Simulation summary

r²SCAN predicts that a Ga atom (bonded to 4 O; 3.12 Å from the defect) at an O vacancy (charge +2; the missing O was bonded to 1 Ga and 3 Zn; nearest metals Zn at 2.1 Å, Ga at 2.3 Å, Zn at 2.5 Å, Zn at 2.7 Å and Zn at 2.9 Å) in non-crystalline Ga-Zn oxide of metal composition Ga:Zn = 1:2 (remark: not checked against measurements; a learned potential made the glass; includes a lasting rearrangement of the glass; without the cell's charged background, about 0.2 eV higher per unit of positive charge; with the core hole its sign may differ) has a Ga 1s binding energy shift without final-state effects, relative to the Ga average in the defect-free film of 0.71 eV and an initial-state Ga 1s core-level shift (CLS) from the same atom's binding energy in the pristine structure of 0.37 eV. BEEF-vdW on rev-vdW-DF2 geometries gives an ordered monolayer of the amine C8H19N (R-NH2 → RNH2*, R = octyl) on clean monoclinic ZrO2(001) (packing density 2.48 molecules/nm², 2 per supercell) (remark: not checked against measurements; the surface may rebuild to a lower form; includes a rearrangement of the surface) an average reaction energy per adsorbate (uncoated surface and gas as reference, negative = favourable) of -1.65 eV. RPBE at r2SCAN's lattice gives Be on Al's site next to Si on Al's site in zinc-blende AlAs in F-43m (charge 0, Cs symmetry, local vibrational mode: the highest of 3) an ω_harm (64-site cell, 1 k-point) of 492 cm-1. DD-r2SCAN gives S on O's site next to a vacancy of O in beta-Ga2O3 in C2/m (on the O site with 3 Ga neighbours at a mean 1.91 Å and the O site with 4 Ga neighbours at a mean 2.01 Å, net spin 1 μB at charge +3 and 0 μB at charge +2) (remark: one charge is never the lowest (negative U); the same atoms are lower as another defect; the pair isn't bound at some charges) a mass-weighted structural difference ΔQ = (Σ mi ΔR_i²)^½ between charge states +3 and +2 of 2.83 amu^½ Å and a largest single-atom relaxation between charge states +3 and +2 of 0.32 Å. HISS predicts that a Sn monovacancy in rutile tin(IV) oxide in P4_2/mnm (overall spin moment 0 μB when the defect charge is 0, 1 μB when it is -1, metastable arrangement when it is 0) (remark: the same atoms are lower as another defect; a lower electronic state was found; such values missed their lab check) has a lattice relaxation energy in charge state 0, starting from the relaxed structure of charge state -1 of 2.17 eV. r2SCAN+rVV10//rev-vdW-DF2 predicts that the reaction Co(iPr-amd)2(g) + 2 SiH4(g) → CoSi2(s) + 6 C2H4(g) + 4 HCN(g) + 7 H2(g) (iPr-amd: N,N'-diisopropylacetamidinate) (remark: this method missed its lab check, putting depositions too far uphill) has a reaction energy (electronic) of 11.84 eV, a Gibbs free energy of reaction at 200 °C and 1 bar partial pressure of each gas of 0.43 eV, a Gibbs free energy of reaction at 300 °C and 1 bar partial pressure of each gas of -1.61 eV and a Gibbs free energy of reaction at 400 °C and 1 bar partial pressure of each gas of -3.65 eV. DD-PBE0 on HSE06 geometries predicts that the S–Pt complex (S_Si–Pt_Si) in Si (elemental silicon) (spin-1/2 center with charge +1 and roughly C1 symmetry) has a N↑ − N↓ summed over all Pt atoms of 0.22 electrons, a N↑ − N↓ summed over all S atoms of 0.02 electrons and a N↑ − N↓ summed over all Si atoms of 0.75 electrons. HSE06-D3(BJ) on r2SCAN+rVV10 geometries predicts that a bilayer of α-In2Se3-type In2Te3 (fourfold side down) in AbBcA AbBcA stacking (stacking sequence read from the bottom up, capital letters denote anions) (remark: not checked against measurements; a layer's own planes slip at some shifts, so it may keep its form only by symmetry) has an electrostatic potential jump from the vacuum below to the vacuum above of -2001.4 mV. PBEsol on r2SCAN+rVV10 geometries gives an isolated slab with 6 metal-atom layers built from bulk antipolar Pbca Hf0.5Zr0.5O2 in the (100) orientation (Miller indices referred to a 10.0 × 5.2 × 5.1 Å cell, alternating Hf and Zr planes, 2 NH3 adsorbed per 27 Å² cell on each surface) (remark: not checked against measurements; the bare film is only metastable) a ΔE per adsorbed NH3 with respect to the clean film (negative when adsorption is favored) of -1.225 eV. HSE06 ΔSCF predicts that a Ge atom (bonded to 1 O at 1.86 Å, 1 Cl at 2.11 Å and 2 Ge at 2.45 to 2.49 Å; bonded to the added Cl; 0.8 Å into the Ge from the interface) at a Ge dangling bond (backed by two Ge and one O) with added Cl (charge 0; 0.1 Å into the amorphous HfO2 from the interface) in a stack of HfO2 on Ge(001) (remark: atoms' shifts narrowly missed their lab check; one small model of the interface) has a change in the same atom's Ge 2p binding energy on introducing the defect of 0.37 eV. HSE gives P-vacancy defect near the interface of a pseudomorphically strained In0.5Ga0.5As epilayer on InP(001) (d_int = 2.3 Å (in InP, from interface #1)) (remark: one site in one model; shallow levels aren't counted) a q (E_VBM ≤ EF ≤ E_CBM, In0.5Ga0.5As) of 1 e. r²SCAN gives an N vacancy near the interface of Si3N4 on polar GaN surfaces (1.2 Å from the Ga-face GaN (0001) interface (interface 1) into the amorphous Si3N4) (remark: one site in one model; the same calculation in HSE06 missed its lab check) a defect transition level (+1/0) above EV of GaN of 2.13 eV and a defect transition level (0/-1) above EV of GaN of 2.31 eV. HSE06 on r2SCAN geometries predicts that copper on the indium site at the undissociated screw dislocation in InP (indium monophosphide) in F-43m (Burgers vector 1/2⟨110⟩, line along ⟨110⟩, core structure: glide set, reconstructed with a double period, one defect per 16.7 Å of line) (remark: not checked against measurements) has a most stable charge state at the dislocation core with the Fermi level at mid-gap of 0.00 e, a lowest-formation-energy charge state in the bulk crystal, EF at midgap of -2 e, a charge transition level ε(0/-1) in the bulk, relative to the VBM of 0.21 eV and a charge transition level ε(-1/-2) in the bulk, relative to the VBM of 0.65 eV. rev-vdW-DF2 gives gaseous Sr(C13H22N)2 (C13H22N has SMILES Cc1c(C)c(CCN(C)C)[c-](C)c1C) (from the solid, SG R-3c, 6 formula units in the primitive cell, packing transferred from the Ba analogue (hypothetical)) a dipole moment magnitude of 5.04 D, a mean Sr–C bond distance of 2.830 Å and a mean Sr–N bond distance of 2.802 Å. HSE predicts that the S–C complex (S_O–C_O) in alpha-quartz silicon(IV) oxide (charge +1, spin 1/2, about C1 symmetry, nucleus: S with 1 C at 1.76 Å and 2 Si at 2.18 to 2.27 Å, part of the defect, 1.76 Å from the atom with the most spin) (remark: the isotropic part lacks core polarization) has a ³³S Fermi contact hyperfine coupling of 29.0 MHz and a dipolar part T of the ³³S hyperfine tensor (A∥ = A_iso + 2T) of 9.20 MHz. r2SCAN ΔSCF on r2SCAN+rVV10 geometries predicts that a surface Zn atom (bonded to O and 2 F, and to N of the adsorbate; 0.2 Å below the adsorbate-free surface's top heavy atom) beside intact adsorbed SiMe2(NMe2)2 on fluorinated wurtzite ZnO(10-10) with 11.9 F per nm² (coverage = 0.75/nm2) (remark: its lab check passed, but had no case like this; the surface is metastable, as it has a lower form; a bond of the surface opens) has a zinc 2p3/2 core-electron binding energy shift (ΔCEBE) from the same level in the substrate of -0.05 eV, an initial-state Zn 2p3/2 chemical shift referenced to the substrate signal of -0.58 eV and a relaxation contribution to the Zn 2p3/2 chemical shift with respect to the substrate peak of 0.53 eV. HSE predicts that the Sc–Hf complex (Sc_Al–Hf_Al) in AlN (aluminium nitride) (ground-state structure at each charge state q) (remark: its two charges lie on unlike sites or axes; not checked against measurements) has a transition level ε(1+/0) measured from the VBM of 4.42 eV, a pressure coefficient of the (+1/0) transition level relative to the valence band maximum of 12 meV/GPa and a pressure coefficient of the depth of the (+1/0) charge transition level below the conduction band edge of 32 meV/GPa. HSE06 on r2SCAN geometries gives Zn2SnO4 (P4122) with Zr on 6.25% of the Zn sites (1.5×10²¹ cm⁻³) (periodic array of neutral dopants, site beside 6 O, at the undoped r2SCAN lattice, site symmetry 2, no spin-orbit coupling) (remark: this method missed its lab check; another form is close in energy, and other methods may prefer it) a Burstein–Moss shift of the undoped host at the same electron concentration in the rigid-band approximation of 1.940 eV, a m*e,opt of the undoped host in the RBA at matched carrier density of 0.567 m₀ and an unscreened plasma energy Ep for an equal density of conduction electrons in the frozen band structure of the undoped crystal of 2.74 eV. HSE06 (relaxed in HSE06) gives interstitial O in amorphous In-Ga-Zn oxide (In:Ga:Zn = 3:1:2) (at a site where it rests at charge 0 as a peroxide ion, with O bonded to Zn at 1.99 Å, In at 2.29 Å, In at 2.36 Å, and O bonded to In at 2.15 Å, In at 2.48 Å) (remark: a learned potential made the glass; not checked against measurements, and a related check on crystals missed; one site in one model) a transition level ε(0/1−) measured down from the CBM of 0.62 eV, a transition level ε(1−/2−) measured down from the CBM of 1.18 eV, a transition level ε(0/2−) measured from the VBM of 1.39 eV, a transition level ε(0/1−) measured from the VBM of 1.67 eV and a transition level ε(1−/2−) measured from the VBM of 1.10 eV. RPBE predicts that CoAl (cobalt monoaluminide) in Pm-3m (strained along the (111) plane normal, no lateral cell relaxation) has a σ_true at 18% tensile strain of 28.0 GPa, a σ_true at 21% tensile strain of 28.7 GPa, a σ_true at 24% tensile strain of 29.1 GPa, a σ_true at 27% tensile strain of 29.2 GPa, a σ_true at 30% tensile strain of 29.1 GPa and a σ_true at 33% tensile strain of 28.8 GPa. RPBE//rev-vdW-DF2 predicts that F transfer from adsorbed SiCl2F to the Si/Ti-terminated C54-TiSi2(131) surface (unit cell with a < b < c) to give SiCl2* and F* (remark: not checked against measurements) has a ΔE_rxn (species adsorbed separately) of -0.85 eV. r2SCAN+rVV10 gives a single W atom adsorbed at a close-packed step of Pt(100) (remark: this method missed its lab check on metal adatoms; the program warned about an electronic state; one such structure, met by chance) an adsorption energy vs. the gas-phase atom in the incorporated or restructured geometry of -9.194 eV. DD-PBE0 on HSE06 geometries predicts that the Ti–Ba complex (Ti_Hf–Ba_Hf) in m-hafnium(IV) oxide (charge -3, spin 1/2, about C1 symmetry, nucleus: Ba with 8 O at 2.39 to 3.37 Å, part of the defect, 3.64 Å from the atom with the most spin) (remark: the isotropic part lacks core polarization) has an isotropic ¹³⁷Ba hyperfine coupling a of -1.92 MHz and an anisotropic ¹³⁷Ba hyperfine parameter b (A∥ = a + 2b) of -0.40 MHz. HSE gives a Sn dopant on an As site in GaAs (gallium monoarsenide) (remark: spin-orbit coupling matters here, and is left out; a charge may not be stable; not checked against measurements) a transition level ε(0/1−) measured from the VBM of 0.31 eV and a transition level ε(0/1−) measured down from the CBM of 1.04 eV. Measurements on GaAs (F-43m) find a defect level above the valence band of 0.17 eV (for Sn, acceptor, As site) and a defect level above the valence band of 167 meV (for Sn, acceptor, As site).